formula, symmetry, case, lab value, functional, result
rhombohedral KIO3, -, R3 symmetry before relaxation, -, PBE+D3, energy difference ΔE with respect to the P1 phase 4.37 meV per atom
monoclinic W2InCuO8, C2/c, (001) in-plane biaxial strain of +1%, -, PBEsol, out-of-plane strain ε⊥ for the (001) orientation -0.788 %
hexagonal Na3Sb, P63/mmc, -, band gap 1.1 eV (α), HSE06, calculated smallest direct gap 0.988 eV
trigonal AlInPSb, P3m1, -, -, SevenNet-l3i5 (machine-learned potential), atomic volume 27.8 Å³ per atom